M-phase (P21/c) ZrO2 (011) film with 8 layers of metal ions and vacuum on both sides, H2O adsorbed on both faces, 1 per 38 Å² on each / r2SCAN+rVV10 (remark: not checked against measurements) / change from the bulk in the spacing between cation layers 1 and 2 (counted from the surface, mean of both faces): -8.1 % / change from the bulk in the spacing between cation layers 2 and 3 (counted from the surface, mean of both faces): 2.9 % / change from the bulk in the spacing between cation layers 3 and 4 (counted from the surface, mean of both faces): -1.2 % / change from the bulk in the spacing between cation layers 4 and 5 (counted from the surface, mean of both faces): 0.9 %
free-standing (100) film of 6 cation layers cut from body-centred tetragonal (P42/mnm) GaN, indices based on a 5.5 × 5.5 × 3.2 Å unit cell, 2×1 supercell, coverage of 2 H2O per 35 Å² on each side / r2SCAN+rVV10 (remark: not checked against measurements) / change from the bulk in the spacing between cation layers 1 and 2 (counted from the surface, mean of both faces): -0.5 % / change from the bulk in the spacing between cation layers 2 and 3 (counted from the surface, mean of both faces): -0.2 % / change from the bulk in the spacing between cation layers 3 and 4 (counted from the surface, mean of both faces): -0.2 %
substrate-free Hf0.5Zr0.5O2 film with a thickness of 5 cation layers, cut parallel to the (111) plane of the polar Pca21 crystal, P along c, Hf and Zr ordered on alternate planes, F substituted for 1 O per 45 Å² on each face, 2 F per O removed / r2SCAN+rVV10 (remark: not checked against measurements) / change from the bulk in the spacing between cation layers 1 and 2 (counted from the polarization's positive face): -1.1 % / change from the bulk in the spacing between cation layers 2 and 3 (counted from the polarization's positive face): 1.0 % / change from the bulk in the spacing between cation layers 3 and 4 (counted from the polarization's positive face): 1.0 % / change from the bulk in the spacing between cation layers 4 and 5 (counted from the polarization's positive face): 1.2 %
a free-standing (112) film of 8 cation layers cut from tetragonal (P42/nmc) HfO2, indexed on a 3.6 × 3.6 × 5.2 Å cell, with 1 × (O replaced by NH) on each face per 36 Å² cell / r2SCAN+rVV10 (remark: not checked against measurements; it may have no barrier to the lower form; only metastable) / change from the bulk in the spacing between cation layers 1 and 2 (counted from the surface, mean of both faces): -14.3 % / change from the bulk in the spacing between cation layers 2 and 3 (counted from the surface, mean of both faces): 8.1 % / change from the bulk in the spacing between cation layers 3 and 4 (counted from the surface, mean of both faces): -2.0 % / change from the bulk in the spacing between cation layers 4 and 5 (counted from the surface, mean of both faces): 2.2 %
free-standing (101)-oriented anatase TiO2 film (I41/amd, 4 cation layers thick), 2×1 cell, with 1 × (O replaced by 2 F) on each face per 39 Å² cell / r2SCAN+rVV10 (remark: not checked against measurements) / change from the bulk in the spacing between cation layers 1 and 2 (counted from the surface, mean of both faces): 0.4 % / change from the bulk in the spacing between cation layers 2 and 3 (counted from the surface, mean of both faces): 0.0 %
a free-standing (110) film of 8 cation layers cut from cubic (fluorite, Fm-3m) CeO2, with 2 HF taken up on each face per 42 Å² cell / r2SCAN+rVV10 (remark: not checked against measurements; sensitive to the arrangement of H) / change from the bulk in the spacing between cation layers 1 and 2 (counted from the face with the higher vacuum level): -0.8 % / change from the bulk in the spacing between cation layers 2 and 3 (counted from the face with the higher vacuum level): 0.5 % / change from the bulk in the spacing between cation layers 3 and 4 (counted from the face with the higher vacuum level): -0.1 % / change from the bulk in the spacing between cation layers 4 and 5 (counted from the face with the higher vacuum level): 0.4 % / change from the bulk in the spacing between cation layers 5 and 6 (counted from the face with the higher vacuum level): -0.9 % / change from the bulk in the spacing between cation layers 6 and 7 (counted from the face with the higher vacuum level): 2.5 %
a free-standing (100) film of 6 cation layers cut from rutile (P42/mnm) GeO2, bare / r2SCAN+rVV10 (remark: this method missed its lab check) / change from the bulk in the spacing between cation layers 1 and 2 (counted from the surface, mean of both faces): 0.0 % / change from the bulk in the spacing between cation layers 2 and 3 (counted from the surface, mean of both faces): 0.3 % / change from the bulk in the spacing between cation layers 3 and 4 (counted from the surface, mean of both faces): 0.1 %
a free-standing (11-20) film of 6 cation layers cut from α (corundum, R-3c) Al2O3, indexed on a 4.8 × 4.8 × 13.0 Å cell, with 1 × (O replaced by 2 F) on each face per 36 Å² cell / r2SCAN+rVV10 (remark: not checked against measurements) / change from the bulk in the spacing between cation layers 1 and 2 (counted from the surface, mean of both faces): -0.4 % / change from the bulk in the spacing between cation layers 2 and 3 (counted from the surface, mean of both faces): 0.0 % / change from the bulk in the spacing between cation layers 3 and 4 (counted from the surface, mean of both faces): 0.0 %
a free-standing (100) film of 5 cation layers cut from body-centred tetragonal (P42/mnm) ZnO, indexed on a 5.5 × 5.5 × 3.3 Å cell, bare / r2SCAN+rVV10 (remark: this method missed its lab check) / change from the bulk in the spacing between cation layers 1 and 2 (counted from the surface, mean of both faces): -4.5 % / change from the bulk in the spacing between cation layers 2 and 3 (counted from the surface, mean of both faces): -1.1 %